Simulation summary

DFT-r2SCAN run on Bi2ScInO6 [R3] (remark: signs depend on the cell's orientation) finished: piezoelectric strain coefficient (d11) = -2.9 pC/N, piezoelectric strain coefficient (d14) = -16.3 pC/N, piezoelectric strain coefficient (d15) = 127 pC/N, piezoelectric strain coefficient (d22) = 54.2 pC/N, piezoelectric strain coefficient (d31) = 9.1 pC/N, piezoelectric strain coefficient (d33) = 15.2 pC/N
DFT-r2SCAN run on LaGa3(BO3)4 [R32] (remark: signs depend on the cell's orientation) finished: piezoelectric strain coefficient (d11) = 9.5 pC/N, piezoelectric strain coefficient (d14) = -11.2 pC/N
r2SCAN+rVV10 and r2SCAN run on Na2HPO3·5H2O [Pmn21] (remark: signs depend on the cell's orientation) finished: piezoelectric strain coefficient (d15) = -1.5 pC/N, piezoelectric strain coefficient (d24) = 8.1 pC/N, piezoelectric strain coefficient (d31) = -1.6 pC/N, piezoelectric strain coefficient (d32) = 0.4 pC/N, piezoelectric strain coefficient (d33) = 4.5 pC/N
DFT-r2SCAN run on MgSiP2 [Pna21] (remark: signs depend on the cell's orientation) finished: piezoelectric strain coefficient (d15) = -6.5 pC/N, piezoelectric strain coefficient (d24) = -2.0 pC/N, piezoelectric strain coefficient (d31) = -1.1 pC/N, piezoelectric strain coefficient (d32) = -2.6 pC/N, piezoelectric strain coefficient (d33) = 3.8 pC/N
DFT-r2SCAN run on ordered CuGaSe0.5S1.5 [C2] (remark: signs depend on the cell's orientation) finished: piezoelectric strain coefficient (d14) = 0.3 pC/N, piezoelectric strain coefficient (d16) = -0.6 pC/N, piezoelectric strain coefficient (d21) = -0.4 pC/N, piezoelectric strain coefficient (d22) = 0.0 pC/N, piezoelectric strain coefficient (d23) = 0.9 pC/N, piezoelectric strain coefficient (d25) = 0.1 pC/N
r2SCAN+rVV10 and r2SCAN run on ordered Mg0.5Zn0.5Se [R3m] (remark: signs depend on the cell's orientation) finished: piezoelectric strain coefficient (d15) = -5.1 pC/N, piezoelectric strain coefficient (d22) = -1.1 pC/N, piezoelectric strain coefficient (d31) = -1.3 pC/N, piezoelectric strain coefficient (d33) = 2.5 pC/N
DFT-r2SCAN run on Na10SrSn12 [I-43m] (remark: signs depend on the cell's orientation) finished: piezoelectric strain coefficient (d14) = -10.0 pC/N
DFT-r2SCAN run on Cu2GaBS4 [I-4] (remark: signs depend on the cell's orientation) finished: piezoelectric strain coefficient (d14) = -1.4 pC/N, piezoelectric strain coefficient (d15) = -0.2 pC/N, piezoelectric strain coefficient (d31) = -1.3 pC/N, piezoelectric strain coefficient (d36) = 0.0 pC/N
r2SCAN+U and HSE06 run on YFe(AsO4)2 [I-4m2] (remark: signs depend on the cell's orientation) finished: piezoelectric strain coefficient (d15) = 13.4 pC/N, piezoelectric strain coefficient (d31) = -0.2 pC/N
r2SCAN+rVV10 and r2SCAN run on ZnIn3AsSe4 [P1] (remark: signs depend on the cell's orientation) finished: piezoelectric strain coefficient (d11) = -0.3 pC/N, piezoelectric strain coefficient (d12) = 1.6 pC/N, piezoelectric strain coefficient (d13) = -1.9 pC/N, piezoelectric strain coefficient (d14) = 3.4 pC/N, piezoelectric strain coefficient (d15) = 1.2 pC/N, piezoelectric strain coefficient (d16) = 0.9 pC/N
r2SCAN+U and HSE06 run on CaFe2Si4O12 [C2] (remark: signs depend on the cell's orientation) finished: piezoelectric strain coefficient (d14) = 6.2 pC/N, piezoelectric strain coefficient (d16) = -7.3 pC/N, piezoelectric strain coefficient (d21) = -1.6 pC/N, piezoelectric strain coefficient (d22) = -0.8 pC/N, piezoelectric strain coefficient (d23) = 0.2 pC/N, piezoelectric strain coefficient (d25) = 4.6 pC/N
PBEsol+U run on CuV3O8 [Cm] (remark: signs depend on the cell's orientation) finished: piezoelectric strain coefficient (d11) = -16.7 pC/N, piezoelectric strain coefficient (d12) = 8.7 pC/N, piezoelectric strain coefficient (d13) = 8.6 pC/N, piezoelectric strain coefficient (d15) = 8.3 pC/N, piezoelectric strain coefficient (d24) = 13.1 pC/N, piezoelectric strain coefficient (d26) = -24.3 pC/N
r2SCAN+rVV10 and r2SCAN run on SrAg2SnSe4 [I222] (remark: signs depend on the cell's orientation) finished: piezoelectric strain coefficient (d14) = 2.6 pC/N, piezoelectric strain coefficient (d25) = -0.7 pC/N, piezoelectric strain coefficient (d36) = -9.8 pC/N
DFT-r2SCAN run on YBiMg2O6 [R3] (remark: signs depend on the cell's orientation) finished: piezoelectric strain coefficient (d11) = -2.3 pC/N, piezoelectric strain coefficient (d14) = 0.3 pC/N, piezoelectric strain coefficient (d15) = -0.7 pC/N, piezoelectric strain coefficient (d22) = 0.9 pC/N, piezoelectric strain coefficient (d31) = -0.4 pC/N, piezoelectric strain coefficient (d33) = -6.2 pC/N
r2SCAN+U and HSE06 run on CaLaFeTiO6 [Pc] (remark: signs depend on the cell's orientation) finished: piezoelectric strain coefficient (d11) = 3.0 pC/N, piezoelectric strain coefficient (d12) = -2.9 pC/N, piezoelectric strain coefficient (d13) = -0.7 pC/N, piezoelectric strain coefficient (d15) = -0.9 pC/N, piezoelectric strain coefficient (d24) = 0.4 pC/N, piezoelectric strain coefficient (d26) = 0.4 pC/N
r2SCAN+rVV10 and r2SCAN run on silver aluminum diselenide (AgAlSe2) [P-4m2] (remark: signs depend on the cell's orientation) finished: piezoelectric strain coefficient (d15) = -8.3 pC/N, piezoelectric strain coefficient (d31) = -2.2 pC/N
r2SCAN+rVV10 and r2SCAN run on AuIn5Te8 [C2] (remark: signs depend on the cell's orientation) finished: piezoelectric strain coefficient (d34) = 7.6 pC/N, piezoelectric strain coefficient (d36) = -1.0 pC/N
DFT-r2SCAN run on BiScS3 [R3c] (remark: signs depend on the cell's orientation) finished: piezoelectric strain coefficient (d15) = 25.4 pC/N, piezoelectric strain coefficient (d22) = 15.5 pC/N, piezoelectric strain coefficient (d31) = 8.1 pC/N, piezoelectric strain coefficient (d33) = 7.1 pC/N
DFT-r2SCAN run on CaZn2Si2O7·H2O [Aea2] (remark: signs depend on the cell's orientation) finished: piezoelectric strain coefficient (d15) = 10.4 pC/N, piezoelectric strain coefficient (d24) = 0.8 pC/N, piezoelectric strain coefficient (d31) = 2.0 pC/N, piezoelectric strain coefficient (d32) = -2.8 pC/N, piezoelectric strain coefficient (d33) = -1.0 pC/N
r2SCAN+rVV10 and r2SCAN run on BeSiSb2 [I-42d] (remark: signs depend on the cell's orientation) finished: piezoelectric strain coefficient (d14) = -1.6 pC/N, piezoelectric strain coefficient (d36) = -1.5 pC/N
DFT-r2SCAN run on K3La(AsO4)2 [P2_1] (remark: signs depend on the cell's orientation) finished: piezoelectric strain coefficient (d14) = 1.3 pC/N, piezoelectric strain coefficient (d16) = -2.1 pC/N, piezoelectric strain coefficient (d21) = -2.7 pC/N, piezoelectric strain coefficient (d22) = 5.5 pC/N, piezoelectric strain coefficient (d23) = -1.1 pC/N, piezoelectric strain coefficient (d25) = 5.1 pC/N
DFT-r2SCAN run on ordered Sr0.75Ca0.25HfO3 [Pm] (remark: signs depend on the cell's orientation) finished: piezoelectric strain coefficient (d11) = -1.5 pC/N, piezoelectric strain coefficient (d12) = 1.1 pC/N, piezoelectric strain coefficient (d13) = 0.4 pC/N, piezoelectric strain coefficient (d15) = 1.1 pC/N, piezoelectric strain coefficient (d24) = 1.4 pC/N, piezoelectric strain coefficient (d26) = -0.9 pC/N
DFT-r2SCAN run on Sr2B5O9(OH)·H2O [P1] (remark: signs depend on the cell's orientation) finished: piezoelectric strain coefficient (d21) = -2.0 pC/N, piezoelectric strain coefficient (d22) = 1.4 pC/N, piezoelectric strain coefficient (d23) = 0.4 pC/N, piezoelectric strain coefficient (d24) = 1.8 pC/N, piezoelectric strain coefficient (d25) = 0.5 pC/N, piezoelectric strain coefficient (d26) = 0.5 pC/N
DFT-r2SCAN run on PdSi3P2 [P1] (remark: signs depend on the cell's orientation) finished: piezoelectric strain coefficient (d31) = -0.7 pC/N, piezoelectric strain coefficient (d32) = -0.8 pC/N, piezoelectric strain coefficient (d33) = 1.8 pC/N, piezoelectric strain coefficient (d34) = -4.3 pC/N, piezoelectric strain coefficient (d35) = -0.2 pC/N, piezoelectric strain coefficient (d36) = -0.6 pC/N